Task: estimate the r²SCAN+rVV10 result for Rb4LaCe3S8 [R-3m, No. 166].
Answer: volume 29.8 Å³/atom

Task: estimate the DFT (r2SCAN) result for Na2PtH2F8 [C2/m].
Answer: volume 11.4 Å³/atom

Task: estimate the r²SCAN+rVV10 result for BaAgAsTe3 [P21/m].
Answer: volume 30.5 Å³/atom

Q: What does r²SCAN+rVV10 give for C12H17NO5S [P-1]?
A: The volume is 8.7 Å³/atom.

Task: estimate the r²SCAN+U result for UPuCl6 [R-3].
Answer: volume 31.4 Å³/atom

Task: estimate the DFT (r2SCAN) result for NbIrCuAl [F-43m, No. 216].
Answer: volume 14.6 Å³/atom

Task: estimate the r²SCAN+rVV10 result for C20H12ClO2PS [P-1, No. 2].
Answer: volume 10.8 Å³/atom

Task: estimate the DFT (r2SCAN) result for Ca2Pt7GaAs3 [I-4m2, No. 119].
Answer: volume 18.0 Å³/atom